Q: What does r2SCAN+rVV10 shifted to the HSE06 gap give for C4H14Cl2N2 [P21/c]?
A: The refractive index extrapolated to infinite wavelength is 1.61, the ε_inf is 2.60, the RI at 589 nm is 1.63, the birefringence Δn at long wavelengths is 0.014, the birefringence value (Δn) at λ = 589 nm is 0.015 and the Abbe coefficient is 57.